## 2H-WS2 (P63/mmc) with P on 2.08% of the S sites (7.7×10²⁰ cm⁻³), bulk layered crystal, periodic array of neutral dopants, at the undoped r2SCAN+rVV10 lattice, no spin-orbit coupling
r²SCAN on r²SCAN+rVV10 geometries results
remark: not checked against measurements
band velocity relative to the undoped band's (corrected for the array's band folding, at the Fermi surface): 0.96
spectral weight kept by the unfolded band (at the Fermi surface): 84 %
share of the band on P (at the Fermi surface): 6.1 %
share of the band on the replaced atom before doping (at the Fermi surface): 0.7 %

## dimer-reconstructed Ge(100)-(2×1) surface with each dimer atom capped by one Cl, etch step (*Ge)2GeCl2 → the surface without it + GeCl2(g) (GeCl2 leaving; once the site has reacted with 1 HCl), 1.28 nm^2 surface supercell
HSE06-D3(BJ)//r²SCAN+rVV10 with a ωB97M-V cluster correction results
remark: not checked against measurements; includes the strain of a crowded layer
reaction energy (to the adsorbed products, before desorption): 1.39 eV

## clean Mo(110), surface Mo atom (bonded to 10 Mo, and to 2 F and W of the adsorbate; 0.1 Å below the adsorbate-free surface's top heavy atom) beside intact adsorbed WF6, adsorbate coverage of 0.89 per nm²
r²SCAN on r²SCAN+rVV10 geometries results
remark: partly dissociated, with a bond stretched by over 18%; at best metastable, as a reacted form is lower
Bader charge of Mo (ground state): 0.26 e
Bader charge of Mo (with the core hole, counting its charge): -0.19 e

## nitrided SiO2 on the (0001) and (000-1) faces of 4H-SiC, O atom (bonded to 2 Si at 1.64 to 1.67 Å with an angle of 122°; 4.5 Å from the defect's centre; 0.9 Å into the amorphous SiO2 from the interface at the Si face (0001) of 4H-SiC) at an O vacancy (charge 0; 3.0 Å into the amorphous SiO2 from the interface at the Si face (0001) of 4H-SiC) in a stack
r²SCAN ΔSCF on HSE06 geometries results
remark: atoms' shifts narrowly missed their lab check; one small model of the interface
core-level O 1s binding-energy shift (relative to the mean line inside the amorphous SiO2 without the defect): -0.67 eV

## InGaZnO4 in the amorphous phase, H atom (of a hydroxyl; nearest O at 1.011 and 1.63 Å; its O has In at 2.10 Å (which has 5 O), Ga at 2.22 Å (5 O), In at 2.28 Å (7 O)) at interstitial H (charge -1; as a hydroxyl; nearest metals In at 2.4 Å, Zn at 2.5 Å, Ga at 2.6 Å, Zn at 2.9 Å and In at 3.0 Å)
r2SCAN meta-GGA results
remark: such values missed their lab check, which had only other elements; a learned potential made the glass; the structure isn't a minimum in HSE06; it may ionize in a larger cell; metals trap two of the electrons, and in HSE06 such forms are almost never as stable as charge +1
quadrupole coupling C_Q of ²H: 0.171 MHz
field-gradient asymmetry η: 0.12

## amorphous oxide with a metal composition of In:Ga:Zn = 1:3:2, Ga atom (bonded to 4 O; 3.69 Å from the defect) at an O vacancy (charge 0; the missing O was bonded to 2 In and 1 Ga; nearest metals In at 1.6 Å, Ga at 1.9 Å, In at 2.0 Å, Ga at 3.2 Å and Ga at 3.2 Å)
LAK on r²SCAN geometries results
remark: such values missed their lab check; a learned potential made the glass
quadrupole coupling C_Q of ⁷¹Ga: -16.2 MHz

## beta-MoGe2, after r2SCAN structural relaxation
LAK + Boltzmann transport with a constant relaxation time results
remark: the same calculation in r2SCAN missed its lab check on Hall coefficients for a constant mean free path; the mean Hall coefficient's sign depends on the scattering that is assumed
ordinary weak-field Hall coefficient at 295 K (negative if electron-like) (field along a): -11.5 ×10⁻¹⁰ m³/C
ordinary weak-field Hall coefficient at 295 K (negative if electron-like) (field along c): 68.2 ×10⁻¹⁰ m³/C
ordinary weak-field Hall coefficient at 295 K (negative if electron-like) (averaged over directions): 15.1 ×10⁻¹⁰ m³/C

## P6_3mc GaN, (0001) film, +3% biaxial strain, homogeneous polarization switching via the h-BN-like structure
r2SCAN meta-GGA results
remark: the same calculation in r2SCAN+rVV10 missed its lab check; real films switch at far lower fields
intrinsic coercive field from the path's steepest slope (forward): 35.3 MV/cm
intrinsic coercive field from the path's steepest slope (backward): 35.4 MV/cm